First-principles data

gaseous Al (name: aluminium atom) was studied in ωB97M-V//ωB97X-D3(BJ) (remark: not checked against measurements), where its EA_adiab equals 0.32 eV.
Within RPBE//rev-vdW-DF2, the reaction MoCp(CO)2(NO)* → MoCp(CO)(NO)* + CO* on Mo(110) precovered with 4.6 H per nm² (1.75 nm² cell) is found to have an activation energy (Ea) relative to the adsorbed reactant state of 0.51 eV, an ETS − E(gas-phase reactant) of -2.91 eV and a ΔΔE_TS (covered − clean, each vs. gas phase) of 0.00 eV.
Within RPBE ΔSCF on r2SCAN+rVV10 geometries, a surface Co atom (bonded to 9 Co, and to In of the adsorbate; level with the adsorbate-free surface's top heavy atom; one of 3 alike) beside reacted InMe3 (split into CH3In (on Co) and 2 × CH3 (on Co)) on bare Co(0001) slab (adsorbate coverage of 1.19 per nm²) (remark: its lab check passed, but had no case like this; its calibration, in a metal, may not carry over; other products may be lower; about the mean of a spin-split line) is found to have a Co 2p3/2 core-electron binding energy (CEBE) from EF on a scale anchored to one measured line of 778.11 eV.
Within DFT (r2SCAN), a substitutional Zn impurity at the Mg site in magnesium oxide (MgO) (Fm-3m, No. 225) (lowest-energy structure taken separately for each charge) (remark: not checked against measurements) is found to have a relaxation volume ΔV_rel of the 0 charge state of 0.9 Å3, a strain derivative of the formation energy in charge state 0 under tensile biaxial strain in the (001) plane of -13 meV/% and a ∂E_form/∂ε for [110] uniaxial loading with free lateral relaxation, tensile strain positive, charge 0 of -6 meV/%.
The vacancy-Cl pair (Va_O–Cl_O) in α-aluminum oxide (charge 0, spin 1/2, about C1 symmetry, nucleus: Al with 2 O at 1.85 to 1.93 Å and 1 Cl at 2.27 Å, with the most spin) was studied in DD-PBE0 on HSE06 geometries, where its ²⁷Al quadrupolar coupling constant equals 14.9 MHz and its Voronoi atomic spin population ρ equals 0.281 electrons.
gaseous GeMeF3 was studied in PBE0-D3(BJ), where its d(Ge-C), centre to ligand equals 1.904 Å, its d(Ge-F), centre to ligand equals 1.709 Å, its IAO charge on the central Ge equals 1.80 e and its Bader charge of the central Ge atom equals 2.38 e.
Within one-shot HSE06 on r2SCAN+rVV10 orbitals and geometries, a free-standing (001) film of 6 cation layers cut from polar orthorhombic (Pca21) ZrO2 (polar axis c, with 1 × (O²⁻ added on the positive face and O²⁻ taken off on the negative face) per 27 Å² cell, faces named by its polarization as cut) (remark: not checked against measurements) is found to have a polymorph energy of the bulk from which the slab was cut, measured from the monoclinic (P21/c) bulk of 62.4 meV per cation.
Within r2SCAN+rVV10, the etch step (*Si)2(*SiH)SiF + HF(g) → (*Si)2SiF2 + *SiH2 (HF breaking the Si-Si dimer bond; doped with P; P in place of a subsurface Si, two bonds from the site) on Si(100)-(2×1), with one H on each dimer atom (1.18 nm² cell) (remark: not checked against measurements; a state is metallic, and so sensitive to the k-mesh) is found to have a binding energy of the reactant to the surface (negative if bound) of -0.39 eV.
Within LAK on r2SCAN geometries, an O atom (bonded to 1 In and 2 Ga at 1.86 to 2.08 Å) in In-Ga-Zn oxide (amorphous, 3:1:2 metal atomic ratio) (sample 6, generated by quenching, no defect introduced) (remark: such values missed their lab check; a learned potential made the glass) is found to have a ¹⁷O C_Q of 3.18 MHz.
Within ωB97M-V/SMD//B3LYP-D4 with no outer waters, the electrode reaction [VOCl2(H2O)3]⁺ + H⁺ + e⁻ ⇄ [VCl2(OH)(H2O)3]⁺ in aqueous media (remark: this method missed its lab check; the method's mean absolute error on like measurements is 0.49 V) is found to have a standard electrode potential vs SHE of 1.18 V.
Within r2SCAN+rVV10, a C atom (bonded to 3 H and Al; one of 2 alike) of intact adsorbed AlMe2(OiPr) on clean TiN(100) surface (adsorbate coverage of 0.86 per nm²) is found to have a shortest C-H bond distance of 1.09 Å, a longest C–H bond length of 1.10 Å, an interatomic distance between bonded C and Al atoms of 1.98 Å and a Δz above the uppermost heavy atom of the adsorbate-free surface of 2.8 Å.
Within B2GP-PLYP-D3(BJ)//ωB97X-D3(BJ), the gas-phase dissociation AlMe2(NHtBu) → AlMe2 + NHtBu (remark: not checked against measurements) is found to have a dissociation energy at 0 K of 4.37 eV.
Within r2SCAN+rVV10, a free-standing (111) film of 5 cation layers cut from monoclinic (P21/c) HfO2 (with 3 H2O taken up on each face per 49 Å² cell) (remark: not checked against measurements) is found to have a deviation of the cation interplanar spacing d_1,2 from its bulk value (planes indexed from the surface, averaged over the two film surfaces) of 0.4 % and a deviation of the cation interplanar spacing d_2,3 from its bulk value (planes indexed from the surface, averaged over the two film surfaces) of 0.2 %.
Within r2SCAN on r2SCAN+rVV10 geometries, 2H-WSe2 (P63/mmc) with Ta on 3.12% of the W sites (5.0×10²⁰ cm⁻³) (bulk layered crystal, periodic array of neutral dopants, at the undoped r2SCAN+rVV10 lattice, no spin-orbit coupling) (remark: the same calculation in HSE06 missed its lab check) is found to have a theoretical host band gap change from the same number of free holes alone (jellium countercharge, no dopant atoms) of 0.007 eV.
Within r2SCAN molecular dynamics, the recoil ejection of GeCl from the surface of Cl/Ge(100)-(2×1) (two Cl per dimer, one on each atom) (single trajectory, recoil energy 6.496 eV, whole GeCl group kicked along the outward surface normal, 3 Ge–Ge bonds to the surface, group's Ge atom 2.03 Å below the topmost atom, 1.28 nm² cell, 0 K) is found to have a maximum substrate atom displacement at the moment of GeCl escape of 1.25 Å.
a regular O atom near the interface of amorphous Al2O3 on amorphous InGa3Zn2O8 (0.7 Å into the amorphous Al2O3 from interface 1, total charge +1, reaction: O-H → H on another O, sought towards the channel's middle) was studied in r2SCAN + harmonic transition-state theory (remark: one path at one site in one model; the reactants have a lower arrangement; only H's modes are counted; no tunnelling; not checked against measurements), where its forward kinetic isotope effect, kH/kD, at 125 °C equals 4.0 and its forward kinetic isotope effect, kH/kD, at 400 °C equals 2.5.